Computed values

formula & system & functional & remark & iridium 4f7/2 electron binding energy below the Fermi level after calibration against a single experimental peak [eV] & ΔBE(Ir 4f7/2) vs. the substrate peak [eV] \\
\hline
bare Ir(111) & surface Ir atom (bonded to 9 Ir, and to Cl and Ti of the adsorbate; 0.1 Å above the adsorbate-free surface's top heavy atom) beside the adsorbed product of the step TiCl3* → TiCl2* + Cl* (earlier: TiCl4 dissociates at its bond to Cl), coverage 0.98 per nm² & RPBE ΔSCF on r²SCAN+rVV10 geometries & its lab check passed, but had no case like this; the product may have lower forms & 60.48 & -0.32 \\